- Be5Ag8Li2Ge4SiS20 (No. 5), Ga_Ge: the study of a defect (r²SCAN, against HSE06's band edges) formation energy of the defect with the Fermi level at mid-gap, under growth conditions that favour it 0.02 eV
- BeSiAs2 (No. 33), H_i: the study of a defect (r²SCAN+rVV10, against HSE06's band edges) formation energy of the defect with the Fermi level at mid-gap, under growth conditions that favour it 1.82 eV